formula	space group	functional	calculated band gap [eV]
GaBe2CuS4	No. 121	DFT-HSE06	3.4